* a free-standing (001) film of 6 cation layers cut from polar orthorhombic (Pca21) Hf0.5Zr0.5O2, polar axis c, Hf and Zr in alternate planes, with 2 H2O taken up on each face and 1 × (H⁺ taken off on the positive face and H⁺ added on the negative face) per 26 Å² cell: one-shot HSE06 on r2SCAN+rVV10 orbitals and geometries (remark: not checked against measurements; sensitive to the arrangement of H; the k-mesh can miss a band edge) ionisation energy (polarization's positive face) 6.76 eV, ionisation energy (polarization's negative face) 6.22 eV, electron affinity (polarization's positive face) 1.01 eV, electron affinity (polarization's negative face) 0.47 eV, calculated band gap (counting any surface states) 5.75 eV
* slab model of the tetragonal HfO2 (001) surface (P42/nmc, free-standing, 6 cation layers), Miller indices referred to a 3.6 × 3.6 × 5.2 Å cell, NH substituted for O, 1 per 25 Å² surface cell on each side: one-shot HSE06 on r2SCAN+rVV10 orbitals and geometries (remark: this method missed its lab check; it may have no barrier to the lower form; sensitive to the arrangement of H; only metastable; the k-mesh can miss a band edge) ionisation energy (from the bulk band edge, mean of both faces) 8.00 eV
* slab model of the tetragonal ZrO2 (110) surface (P42/nmc, free-standing, 6 cation layers), Miller indices referred to a 3.6 × 3.6 × 5.2 Å cell, under -1.5% biaxial strain, clean surfaces: one-shot HSE06 on r2SCAN+rVV10 orbitals and geometries (remark: this method missed its lab check; it may have no barrier to the lower form; only metastable; the k-mesh can miss a band edge) ionisation energy (from the bulk band edge, mean of both faces) 8.93 eV